Calculated properties

Formula; Space group; System; Theory; Remark; Result
Ti8Ru3Cu5; P4mm; -; r2SCAN+rVV10; -; calculated bandgap 0.00 eV
AgAuS2; C2/m; +2.25% biaxial strain in the (010) plane; rev-vdW-DF2; -; "DOS within ~0.2 eV of E_F 0.106 states/eV per atom; strain-induced change in total energy 3.642 meV atom⁻¹; direction-averaged in-plane stress σ_ip (positive for tension) 1.303 GPa"
Fe2TiZn; P4/mmm; -; SevenNet-0 (machine-learned potential); "doubtful: it relaxed to a cell whose proportions differ from the given one's by over 8%; without LO-TO splitting"; maximum zone-center phonon frequency (no LO-TO splitting) 315 cm⁻¹
MgZr2Pt4Zn; R-3m; -; optB88-vdW; -; DOS within ~0.2 eV of E_F 0.539 states/eV per atom
S5Sn6; C2/m; -1.6% uniaxial strain along [001]; PBEsol; -; cell volume per atom 23.5 Å³/atom
PSeU; P4/nmm; -; r2SCAN; -; ΔH_f -1.31 eV atom⁻¹
AlNbW6; R-3m; -; MS1; -; DOS within ~0.2 eV of E_F 0.607 states/eV per atom
CsSrCO3F; P-6m2; -1% biaxial strain in the (11-20) plane; PBEsol; -; cell volume per atom 17.0 Å³/atom